Simulation summary

## trigonal Nb2C (P-3m1)
r²SCAN+rVV10 results
ρ_calc: 7.80 g cm⁻³
cohesive energy of the solid: 7.68 eV per atom
density of states at the Fermi energy: 0.275 per eV per atom
expt.: density = 7.85 g/cm³ (Mo2C type, x-ray); Nb2C (hexagonal, P63/mmc): cohesive energy = 8.1 eV per atom (atomization energy from thermochemical data at 298 K)

## rhombohedral Na6Au7 (R-3m)
r2SCAN results
formation enthalpy: -0.34 eV per atom